Task: estimate the DFT (PBE) result for Lu3GaO6 in R-3.
Answer: hole mass (harmonic mean over directions) 1.973 m_e

Q: What does PBE+D3(BJ) give for the (1 0 0) facet of Ga₂S₂Te in I4₁md (film thickness 7.2 Å)?
A: The ionization potential is 5.1 eV.

Task: estimate the DFT (PBE) result for Pd substituting for Pt (site 3 of 4) in NbMoPt4Si6 in Pm (1 in 8).
Answer: density of states within about 0.4 eV of the Fermi level 0.230 states/eV per atom

Task: estimate the DFT (r2SCAN) result for the (1 1 0) facet of zinc-blende AlN (film thickness 15.5 Å).
Answer: ionization potential 5.8 eV
Measurements on AlN (P63mc) find an ionisation energy of 9.5 eV (air-exposed epitaxial film, unchanged after sputter and anneal, synchrotron ARUPS).

Q: What does DFT (PBE) give for a neutral V(Ti) center in TiTaAl₄ in Imma (24-atom supercell, elemental reference states) (remark: doubtful: it includes the strain energy of another functional's geometry)?
A: The defect formation energy is 1.7 eV.

Q: What does DFT (PBEsol) give for rutile-type IrO₂?
A: The density of states within about 0.4 eV of the Fermi level is 0.466 states/eV per atom.

Q: What does DFT (PBEsol) give for face-centered cubic Ti?
A: The density of states within about 0.4 eV of the Fermi level is 1.629 states/eV per atom.

Task: estimate the DFT (PBEsol) result for the (001) surface of rock-salt HfN in Fm-3m (9.0 Å film).
Answer: density of states within about 0.2 eV of the Fermi level 0.447 states/eV per atom

Q: What does DFT (PBEsol) give for the (010) surface of In2AlP3 in Cc (12.2 Å film)?
A: The mean distance to the nearest neighbour is 2.410 Å, the distance between the film's outermost nuclei is 10.74 Å and the shortest distance between two atoms is 2.328 Å.

Task: estimate the LAK result for SnGeSb₄Te₈ in C2/m (remark: doubtful: the gap is so narrow that the bands may be crossed or inverted).
Answer: computed band gap 0.1 eV

Q: What does PBE+D3 give for a sheet of In₂GaSe₂S in Cm (N = 2 layers) (remark: doubtful)?
A: The electron affinity is 4.4 eV.

Q: What does PBE0 give for a neutral V(Se) center in ordered HgTe₀.₇₅Se₀.₂₅ in P-43m (32-atom host supercell)?
A: The computed widest gap near the Fermi level is 1.414 eV and the computed gap between filled and empty levels is 1.414 eV.